With DFT-HSE06, we obtain for Cu2O24P6SbV3 (No. 1) a theoretical band gap of 0.27 eV. With DFT-r2SCAN, we obtain for AsLaPd (No. 187) a states at the Fermi level per eV per atom of its element (La 5d) of 0.45, a states at the Fermi level per eV per atom of its element (La 4f) of 0.045, a states at the Fermi level per eV per atom of its element (Pd 4d) of 0.043, a states at the Fermi level per eV per atom of its element (As 4s) of 0.004 and a states at the Fermi level per eV per atom of its element (As 4p) of 0.084. With r²SCAN+rVV10, we obtain for C2H14N6O6P2Zn (Fdd2) an elastic constant (C44) of 11.3 GPa, an elastic constant (C55) of 15.8 GPa and an elastic constant (C66) of 13.7 GPa. Calculations on Ni3Pt (I4/mmm) with DFT-r2SCAN yield a colour CIELAB (L*) of 87, a colour CIELAB (a*) of 0.00, a colour CIELAB (b*) of -1 and a colour CIELAB (C*) of 1. Calculations on CoRh2Se2 (No. 72) with DFT-r2SCAN yield a volume of 15.0 Å³ per atom. Calculations on AsC2Ti3 (No. 194) with DFT-r2SCAN yield a nearest neighbours (Ti–C) of 2.12 Å and a nearest neighbours (Ti–As) of 2.62 Å. With DFT-r2SCAN, we obtain for CGaNb2 (No. 160) an absorption of a small sphere in water (400 to 700 nm) of 12 μm²/μm³ and an absorption of a small sphere in water (700 to 1350 nm) of 4.9 μm²/μm³. With DFT-r2SCAN, we obtain for MgCu2-type BaRh2 a site moments (Rh) of 0.28 μB. With DFT-HSE06, we obtain for ordered SnTe0.25S0.75 (No. 31) a theoretical band gap of 0.77 eV. With DFT-r2SCAN, we obtain for AgC2GaNb4 (No. 187) a states at the Fermi level per eV per atom of its element (Nb 4d) of 0.71, a states at the Fermi level per eV per atom of its element (Ag 4d) of 0.14, a states at the Fermi level per eV per atom of its element (Ga 4s) of 0.006, a states at the Fermi level per eV per atom of its element (Ga 4p) of 0.099 and a states at the Fermi level per eV per atom of its element (C 2p) of 0.066. Calculations on C5H16Cl2MgO9P2 (P-1) with r²SCAN+rVV10 yield a bulk modulus of 15 GPa. With DFT-r2SCAN, we obtain for Al4Pd2Y3 (No. 12) a colour CIELAB (L*) of 79, a colour CIELAB (a*) of 0.00, a colour CIELAB (b*) of 12 and a colour CIELAB (C*) of 12. With DFT-r2SCAN, we obtain for La4SbSn2 (No. 122) (remark: metallic, and in good metals electrons carry most of the heat) a bulk over shear modulus of 1.89, a longitudinal sound speed of 3.69 km/s, a transverse sound speed of 2.05 km/s, a mean sound speed of 2.29 km/s, a Debye temperature of 211 K and a minimum lattice thermal conductivity of 0.42 W/(m K). With r²SCAN shifted to the HSE06 gap + SOC, we obtain for AgTe2Y (No. 166) a refractive index at 589 nm (across c) of 2.83 and a refractive index at 589 nm (along c) of 3.09. With r²SCAN+U+rVV10, we obtain for Cr(HSeO3)(SeO3)·2H2O (No. 7) an energy above hull of 0.0 meV/atom and a density of 3.36 g/cm³. With r²SCAN+rVV10 shifted to the HSE06 gap, we obtain for Cd2Cl9MgRb3 (No. 164) a refractive index at long wavelengths of 1.73, an electronic permittivity of 2.98, a refractive index at 589 nm of 1.75, a birefringence at long wavelengths of 0.000, a birefringence at 589 nm of 0.001 and a Abbe number of 38. With DFT-r2SCAN, we obtain for Ba2Au3Zn4Ga (P-4m2) a volume of 22.5 Å³ per atom. Calculations on AgHf2Na3Se6 (No. 12) with DFT-r2SCAN yield a mean electron mass of 0.82 electron masses. Calculations on Pt2Ru3Ta3 (No. 47) with DFT-r2SCAN yield an elastic constant (C44) of 176 GPa, an elastic constant (C55) of 116 GPa and an elastic constant (C66) of 150 GPa. With r²SCAN+U, we obtain for Cr2O6V (No. 60) a nearest neighbours (V–O) of 1.79 Å and a nearest neighbours (Cr–O) of 1.88 Å. With DFT-r2SCAN, we obtain for Li2O5Os (No. 9) a distance to the next valence band of 0.10 eV. Calculations on BiCoO5V (No. 2) with r²SCAN+U yield a sizes of spin moments (with spin-orbit coupling, Co) of 2.59 μB. Calculations on AlCa2Ir2Zn3 (No. 8) with DFT-r2SCAN yield a plasma frequency of 3.75 eV, a rms Fermi velocity of 4.89 ×10⁵ m/s, a resistivity times mean free path of 19.5 ×10⁻¹⁶ Ω m², a lowest plasma frequency of 2.48 eV, a highest plasma frequency of 4.36 eV and a resistivity times mean free path along best axis of 15.7 ×10⁻¹⁶ Ω m². With r²SCAN+rVV10, we obtain for EuP2Pb2 (No. 166) a net moment of 1.40 μB per atom.